Calculated properties

[DFT (r2SCAN)] (0001)-oriented hexagonal Mn3Ir surface in P63/mmc, 6.1 Å film (remark: doubtful): DOS within ~0.2 eV of EF = 1.659 states/eV per atom
[DFT (PBEsol)] (100)-oriented orthorhombic ordered W0.5Mo0.5N surface in Pnnm, 4.9 Å film (remark: doubtful: it includes the strain energy of another functional's geometry): surface energy γ = 2.21 J m⁻²
[DFT (PBE)] (0001)-oriented rhombohedral ordered Sn0.5Ge0.5 surface in R-3m, 21.5 Å film, hydrogen-capped: DOS within ~0.2 eV of EF = 0.032 states/eV per atom, surface energy referenced to the bulk and molecular H2 = 0.414 J m⁻²
[DFT (PBE)] (10-10)-oriented hexagonal WCu5 surface in P6322, 3.9 Å film: DOS within ~0.2 eV of EF = 0.519 states/eV per atom
[rVV10] trigonal Pt4O4SeS3 in P3m1, two-dimensional structure, 1 layer (remark: doubtful): EA = 4.38 eV
[DFT (r2SCAN)] (11-20)-oriented rhombohedral ordered Ga0.5Al1.5O3 surface in R-3, 7.3 Å film: surface energy γ = 1.69 J m⁻²
[DFT (LDA)] ZrCl3 in P63/mcm, neutral Zr vacancy, 24-atom cell (remark: doubtful: the average over energy may be far from the value at the Fermi level itself, and can even change the other way): DOS within ~0.4 eV of EF = 0.017 states/eV per atom
[DFT (PBEsol)] tetragonal NiCuAl2 in P4/mmm: enthalpy of formation = -0.47 eV/atom
[DFT (PBEsol)] triclinic VTaNbC3 in P-1: a-axis length = 3.084 angstrom, b lattice parameter = 5.345 angstrom, lattice parameter c = 8.083 angstrom
[optB88-vdW] monoclinic WMo2S2Se4 in Cm, two-dimensional structure, 2 layers (remark: doubtful): ionization potential (IP) = 5.25 eV
[vdW-DF-cx] trigonal ordered MoS0.5Se1.5 in P3m1, iodine substitutional on sulfur (I_S), 1 in 4 (remark: doubtful: it includes the strain energy of another functional's geometry): energy of substitution = 1.80 eV
[DFT (LDA)] orthorhombic TaSi2 in Fddd, zirconium substitutional on tantalum (Zr_Ta), 25% Zr: DOS within ~0.4 eV of EF = 0.307 states/eV per atom
[DFT (PBE)] gamma-TiCu in P4/nmm, (100) surface, 7.8 Å film: DOS within ~0.2 eV of EF = 0.991 states/eV per atom
[DFT (PBE)] TaNbC2 in P-6m2, (11-20) surface, 5.5 Å film (remark: doubtful: it includes the strain energy of another functional's geometry): surface energy γ = 2.10 J m⁻²
[PBE+rVV10L] monoclinic SnCuO2 in Cm (remark: doubtful: it includes the strain energy of another functional's geometry): enthalpy of formation = -0.84 eV/atom
[HSE06@PBE] orthorhombic Sn3ZnO4 in Pmm2: theoretical min. direct gap = 2.364 eV